Simulation summary

## CoRuNi2 [#12]
PBE results
mean Ru-site bond distance (CN = 12): 2.553 Å